DFT results

With DFT (PBE), we obtain for Hg2SSe (space group P3m1) (-3% biaxial strain in the (0001) plane) a strain normal to the (0001) plane of 2.514 %.
Calculations on K2TaNbO6 (space group R3m) (+3% biaxial strain in the (0001) plane) with DFT (PBE) yield a strain normal to the (0001) plane of -1.210 %.
Calculations on Y3C2Br (space group P-3m1) (biaxially strained by -1.5% in the (0001) plane) with DFT-LDA yield a strain normal to the (0001) plane of 0.894 %.
With DFT (PBEsol), we obtain for TaCoAl10 (space group R-3) (biaxially strained by -1.6% in the (0001) plane) a strain normal to the (0001) plane of 0.883 %.